First-principles data

crystal & system & method & remark & solution energy (taking up rutile TiO2 and giving off monoclinic HfO2) [eV per Ti] & change on doping in the vacuum-level step (face near the dopants minus far face) [eV] \\
\hline
free-standing (100) slab of polar orthorhombic (Pca21) HfO$_{2}$ with 6 cation layers & polar axis c, 1×2 cell, bare, doped with 1 Ti for Hf per 51 Å² cell, dopants in the second cation layer & r2SCAN on r2SCAN+rVV10 geometries & not checked against measurements & -0.033 & -0.01 \\